Task: estimate the ωB97M-V//ωB97X-D3(BJ) result for vapor-phase SiHCl insertion into a bond of ZrCl4 producing Zr(SiHCl2)Cl3 (remark: this method missed its lab check on transition metals' reaction enthalpies; the bond is only partly broken in the product).
Answer: enthalpy change from reactants to products at 298 K -86.6 kJ/mol, free enthalpy of reaction Δ_rG at 100 °C and 1 bar -29.9 kJ/mol, free enthalpy of reaction Δ_rG at 200 °C and 1 bar -14.0 kJ/mol, free enthalpy of reaction Δ_rG at 300 °C and 1 bar 1.8 kJ/mol and free enthalpy of reaction Δ_rG at 400 °C and 1 bar 17.5 kJ/mol

Task: estimate the CCSD(T)//ωB97X-D3(BJ) result for RuH2(O)F2 + AlH3 → RuH3(O)F + AlH2F (gas-phase ligand exchange) (remark: not checked against measurements; a species has a lower, rearranged form).
Answer: enthalpy change from reactants to products at 298 K -226.2 kJ/mol

Task: estimate the PW6B95-D3(BJ)//ωB97X-D3(BJ) result for MoOCl4 + GeH4 → MoH(O)Cl3 + GeH3Cl (gas-phase ligand exchange) (remark: not checked against measurements).
Answer: enthalpy change from reactants to products at 298 K -11.0 kJ/mol

Q: What does ωB97M-V//ωB97X-D3(BJ) give for gas-phase protolytic ligand exchange between WCl5 and CH3C(O)OH forming W(CH3C(O)O)Cl4 and HCl (remark: this method missed its lab check on transition metals' reaction enthalpies; strong spin-orbit coupling is left out)?
A: The enthalpy change from reactants to products at 298 K is -44.2 kJ/mol, the free enthalpy of reaction Δ_rG at 100 °C and 1 bar is -32.7 kJ/mol, the free enthalpy of reaction Δ_rG at 200 °C and 1 bar is -29.8 kJ/mol, the free enthalpy of reaction Δ_rG at 300 °C and 1 bar is -27.0 kJ/mol and the free enthalpy of reaction Δ_rG at 400 °C and 1 bar is -24.3 kJ/mol.

Task: estimate the PBE0-D3(BJ)//ωB97X-D3(BJ) result for the gas-phase protolysis Ti(CH3CH(CH3)O)4 + HCl → Ti(CH3CH(CH3)O)3Cl + CH3CH(CH3)OH (remark: the same calculation in ωB97M-V missed its lab check on transition metals' reaction enthalpies).
Answer: enthalpy change from reactants to products at 298 K -31.4 kJ/mol

Task: estimate the ωB97M-V//ωB97X-D3(BJ) result for the protonolysis reaction WBr4I(g) + HI(g) → WBr3I2(g) + HBr(g) (remark: this method missed its lab check on transition metals' reaction enthalpies; strong spin-orbit coupling is left out).
Answer: enthalpy change from reactants to products at 298 K 4.8 kJ/mol, free enthalpy of reaction Δ_rG at 100 °C and 1 bar 6.8 kJ/mol, free enthalpy of reaction Δ_rG at 200 °C and 1 bar 7.3 kJ/mol, free enthalpy of reaction Δ_rG at 300 °C and 1 bar 7.7 kJ/mol and free enthalpy of reaction Δ_rG at 400 °C and 1 bar 8.2 kJ/mol

Q: What does CCSD(T)//ωB97X-D3(BJ) give for WH3(O)F + AlH3 → WH4(O) + AlH2F (gas-phase ligand exchange) (remark: not checked against measurements)?
A: The enthalpy change from reactants to products at 298 K is 5.8 kJ/mol.

Q: What does PBE0-D3(BJ)//ωB97X-D3(BJ) give for the gas-phase protolysis SiF4 + CH3CH2OH → SiF3OCH2CH3 + HF?
A: The enthalpy change from reactants to products at 298 K is 23.7 kJ/mol.

Q: What does r2SCAN-D4//ωB97X-D3(BJ) give for the gas-phase protolysis Pt(CH3)3Cp + HBr → Pt(CH3)2CpBr + CH4 (remark: the same calculation in ωB97M-V missed its lab check on transition metals' reaction enthalpies)?
A: The enthalpy change from reactants to products at 298 K is -97.9 kJ/mol.

Q: What does CCSD(T)//ωB97X-D3(BJ) give for the protonolysis reaction SiF3OH(g) + H2O(g) → SiF2(OH)2(g) + HF(g)?
A: The enthalpy change from reactants to products at 298 K is 34.5 kJ/mol.

Task: estimate the PBE0-D3(BJ)//ωB97X-D3(BJ) result for the gas-phase ligand exchange Nb((CH3)3CN)(N(CH3)2)3 + Al(CH3)2Cl → Nb((CH3)3CN)(N(CH3)2)2Cl + Al(N(CH3)2)(CH3)2 (remark: not checked against measurements).
Answer: enthalpy change from reactants to products at 298 K -24.9 kJ/mol

Task: estimate the PBE0-D3(BJ)//ωB97X-D3(BJ) result for the oxidative addition (OA) of gaseous PH3 to gaseous Ir(acac)(CO)2 giving gaseous IrH(acac)(PH2)(CO)2 (acac: acetylacetonate) (remark: the same calculation in ωB97M-V missed its lab check on transition metals' reaction enthalpies).
Answer: enthalpy change from reactants to products at 298 K -19.1 kJ/mol

Task: estimate the PBE0-D3(BJ)//ωB97X-D3(BJ) result for the gas-phase protolysis NiCp(NO) + HCl → NiCl(NO) + CpH (remark: the same calculation in ωB97M-V missed its lab check on transition metals' reaction enthalpies; spin-contaminated).
Answer: enthalpy change from reactants to products at 298 K 38.2 kJ/mol

Task: estimate the ωB97M-V//ωB97X-D3(BJ) result for the gas-phase protonolysis RuOF4 + (CH3)3CNH2 → RuO((CH3)3CNH)F3 + HF (remark: this method missed its lab check on transition metals' reaction enthalpies).
Answer: enthalpy change from reactants to products at 298 K -99.8 kJ/mol, free enthalpy of reaction Δ_rG at 100 °C and 1 bar -89.9 kJ/mol, free enthalpy of reaction Δ_rG at 200 °C and 1 bar -86.9 kJ/mol, free enthalpy of reaction Δ_rG at 300 °C and 1 bar -84.0 kJ/mol and free enthalpy of reaction Δ_rG at 400 °C and 1 bar -81.2 kJ/mol

Q: What does ωB97M-V//ωB97X-D3(BJ) give for the gas-phase ligand exchange MoO2(acac)2 + SiH2Cl2 → MoO2(acac)Cl + SiH2ClOC(CH3)(CHC(CH3)(O)) (acac: acetylacetonate) (remark: not checked against measurements)?
A: The enthalpy change from reactants to products at 298 K is 29.6 kJ/mol, the free enthalpy of reaction Δ_rG at 100 °C and 1 bar is 18.9 kJ/mol, the free enthalpy of reaction Δ_rG at 200 °C and 1 bar is 16.1 kJ/mol, the free enthalpy of reaction Δ_rG at 300 °C and 1 bar is 13.2 kJ/mol and the free enthalpy of reaction Δ_rG at 400 °C and 1 bar is 10.4 kJ/mol.

Q: What does CCSD(T)//ωB97X-D3(BJ) give for vapor-phase SiHCl insertion into a bond of RhCl3 producing Rh(SiHCl2)Cl2 (remark: the same calculation in ωB97M-V missed its lab check on transition metals' reaction enthalpies; a ground state's spin is unsure)?
A: The enthalpy change from reactants to products at 298 K is -372.3 kJ/mol.

Task: estimate the r2SCAN-D4//ωB97X-D3(BJ) result for the gas-phase addition RuOF4 + HF → Ru(OH)F5 (remark: not checked against measurements; spin-contaminated).
Answer: enthalpy change from reactants to products at 298 K 24.2 kJ/mol

Task: estimate the r2SCAN-D4//ωB97X-D3(BJ) result for the gas-phase abstraction Rh(C2H4)2(acac) + Br → Rh(CH3C(O)CHC(CH2)O)(C2H4)2 + HBr (acac: acetylacetonate) (remark: the same calculation in ωB97M-V missed its lab check on transition metals' reaction enthalpies).
Answer: enthalpy change from reactants to products at 298 K 6.4 kJ/mol

Q: What does PBE0-D3(BJ)//ωB97X-D3(BJ) give for CuI + AlH(CH3)2 → CuH + Al(CH3)2I (gas-phase ligand exchange) (remark: not checked against measurements)?
A: The enthalpy change from reactants to products at 298 K is 0.4 kJ/mol.

Q: What does r2SCAN-D4//ωB97X-D3(BJ) give for the protonolysis reaction Si(OCH3)3(OH)(g) + H2O(g) → Si(OCH3)2(OH)2(g) + CH3OH(g)?
A: The enthalpy change from reactants to products at 298 K is 2.5 kJ/mol.

Q: What does CCSD(T)//ωB97X-D3(BJ) give for the gas-phase protolysis WOF4 + CH3C(O)OH → WO(CH3C(O)O)F3 + HF (remark: the same calculation in ωB97M-V missed its lab check on transition metals' reaction enthalpies)?
A: The enthalpy change from reactants to products at 298 K is -9.7 kJ/mol.